DFT results

tetragonal PtPd2NiSi2 (P-4m2)
functional: PBE
density of states within about 0.4 eV of the Fermi energy: 0.418 states/eV per atom